Calculated properties

compound & symmetry & case & theory & remark & result \\
\hline
orthorhombic KTlLa$_{4}$O$_{4}$Te$_{3}$ & Cmmm & - & PBEsol & - & calculated E$_{gap}$ 0.4 eV \\
monoclinic Ni$_{3}$Pd$_{4}$ & C2/m & (111)-oriented surface & r2SCAN & - & WF 4.7 eV \\
rhombohedral Ir$_{2}$Pt$_{2}$Cu & R$\bar{3}$m & (0001)-oriented surface, slab: large & RPBE & - & H adsorption energy (RPBE) -0.19 eV; RPBE adsorption energy of OOH 4.45 eV; RPBE adsorption energy difference ΔE_H − ΔE_OOH -4.64 eV \\
monoclinic Sr$_{4}$PaN$_{4}$ & C2/m & - & r2SCAN+rVV10 & - & calculated density 5.76 g/cm^3; signed distance to the hull of all other phases (positive above) 62 meV/atom; E$_{coh}$ per atom 4.95 eV atom⁻¹; electronic density of states at the Fermi level N(E$_{F}$) 0.18 per eV per atom \\
rhombohedral ScAsO$_{3}$ & R$\bar{3}$ & - & r2SCAN & - & calculated E$_{gap}$ 3.1 eV \\
hexagonal Sc$_{3}$Pt & P6$_{3}$/mmc & (30$\bar{3}$1)-oriented surface & r2SCAN & perhaps lowered by a distortion & γ$_{surf}$ 1.3 J m⁻² \\
tetragonal Ni$_{14}$RuZn$_{5}$N$_{4}$ & P4/m & - & r2SCAN & - & mean atomic volume 11 Å3/atom \\
Ag2HgSiSeS3 & Cm & - & r2SCAN & - & net spin moment 0.0 μB per atom \\
Cs2(N3)Br & I4/mmm & - & HSE06 & - & calculated direct gap E$_{g}$^dir 5.35 eV \\
PaPt & Cmcm & - & r2SCAN & the magnetic order is undecided & maximum atomic magnetic moment μ$_{max}$ 0.48 μ_B; J$_{s}$ 0.18 T; absolute spin polarisation at the Fermi level 9 %; magnetic energy difference ΔE = E$_{other}$ − E$_{FM}$ (lowest-energy other order) 2 meV per magnetic atom \\
ScB3C3 & R-3c & - & r2SCAN & - & bulk modulus 173 GPa \\
orthorhombic Ac$_{2}$SiO$_{4}$Te & Pbcm & - & r2SCAN+rVV10 & - & mean atomic volume 18 Å3/atom \\
orthorhombic TaMoTe$_{4}$ & Pmn2$_{1}$ & - & r2SCAN+D4 & - & elongation ratio of the Wulff shape 1.01; flatness of the equilibrium crystal habit 2.97; relative area of the most exposed facet family in the Wulff construction 55 %; area-weighted mean surface energy from the Wulff construction 0.37 J m⁻²; energy of formation of a 5 nm nanocrystal -0.270 eV atom⁻¹; Wulff crystal sphericity 0.75 \\
hexagonal Li$_{4}$MgN$_{2}$ & P6$_{3}$mc & - & the study of doping limits (r2SCAN, against HSE06's band edges) & - & E$_{F}$ − E$_{V}$ at the p-type doping limit 0.90 eV; E$_{C}$ − E$_{F}$ at the n-type doping limit 1.72 eV; doping limit (lesser of n-type and p-type) 0.90 eV \\
monoclinic CsSc$_{9}$Te$_{12}$ & Cm & - & r2SCAN+rVV10 & - & calculated density 4.76 g/cm^3; E$_{coh}$ per atom 4.54 eV atom⁻¹; electronic density of states at the Fermi level N(E$_{F}$) 0.423 per eV per atom \\
monoclinic Yb$_{2}$ScTaO$_{6}$ & P2$_{1}$/c & - & r2SCAN & - & calculated density 9.11 g/cm^3; signed distance to the hull of all other phases (positive above) 13 meV/atom; E$_{coh}$ per atom 6.79 eV atom⁻¹ \\
CoFe7Mo12O48 & P1 & (100) surface, on: cation & r2SCAN+U & - & cation-site H$_{2}$O adsorption energy -0.99 eV; cation-site NH$_{3}$ adsorption energy -1.32 eV; adsorption energy difference (H$_{2}$O minus NH$_{3}$) at a metal or metalloid cation site 0.33 eV \\
trigonal BaMn$_{2}$Bi$_{2}$ & P$\bar{3}$m1 & - & r2SCAN+rVV10 & - & formation energy from the elements -0.5 eV atom⁻¹ \\
K$_{2}$V$_{3}$O$_{8}$ fresnoite & - & - & r2SCAN+U & - & bulk modulus 39 GPa \\
cubic BaPtGe & P2$_{1}$3 & (201)-oriented surface & r2SCAN & - & WF 3.2 eV \\
orthorhombic Li$_{3}$AlGeO$_{5}$ & Pna2$_{1}$ & - & r2SCAN & - & formation energy from the elements -2.5 eV atom⁻¹ \\
orthorhombic Pb$_{12}$Ti$_{11}$TcO$_{35}$F & Fmm2 & - & HSEsol & - & mean atomic volume 13 Å3/atom \\
orthorhombic La$_{4}$Ga$_{6}$O$_{15}$ & Ima2 & - & HSE06 & - & calculated direct gap E$_{g}$^dir 4.73 eV; calculated band gap in the presence of spin-orbit coupling 4.72 eV \\
cubic Ni$_{8}$CuZn$_{2}$Si$_{12}$P & F$\bar{4}$3m & - & PBEsol & - & bulk modulus 161 GPa \\
Tl2MgS2 & Ibam & - & r2SCAN+rVV10 & - & mean atomic volume 27 Å3/atom \\
Ti4Sn2C3 & P-3m1 & - & r2SCAN & - & calculated density 6.24 g/cm^3; E$_{coh}$ per atom 6.08 eV atom⁻¹; electronic density of states at the Fermi level N(E$_{F}$) 0.279 per eV per atom \\
tetragonal HfZr$_{2}$Ge & P4$_{2}$/n & (201)-oriented surface & PBEsol & - & WF 3.6 eV \\
triclinic TlCuMg$_{17}$Cd$_{5}$S$_{24}$ & P1 & - & an optimally tuned hybrid with spin-orbit coupling & - & calculated E$_{gap}$ 2.5 eV \\
rhombohedral Hf$_{8}$CN$_{4}$ & R$\bar{3}$m & - & r2SCAN & - & mean atomic volume 14 Å3/atom \\
monoclinic Cs$_{4}$TiO$_{4}$ & P2$_{1}$/c & - & HSE06 & - & calculated E$_{gap}$ 4.4 eV \\
tetragonal PbIn$_{4}$Te$_{3}$ & I4/mcm & - & r2SCAN+rVV10 & - & net spin moment 0.0 μB per atom \\
tetragonal KIr$_{2}$B$_{2}$ & I4/mmm & - & a learned potential, on a structure that the potential relaxed and DFT didn't & - & volume after relaxation with a machine-learning interatomic potential instead of DFT 17.78 Å3/atom; formation energy from a machine-learning potential on its own relaxed structure without DFT relaxation -0.173 eV atom⁻¹; MLIP energy above competing phases (MLIP-relaxed structure, no DFT relaxation) -20 meV/atom \\